DFT results

compound; space group; functional; bulk modulus B_0 [GPa]
orthorhombic C13H6F4O4Se; P2_12_12_1; HSE06+D3(BJ); 9
monoclinic C2H16Ga9N; P2_1; PET-OMat-S+D3(BJ) (machine-learned potential); 8
orthorhombic VIrRhCo; Pmmm; hybrid DFT (HSE06); 310
rhombohedral Hg3Zn4S5Se2; R3m; MACE-MPA-0 (machine-learned potential); 53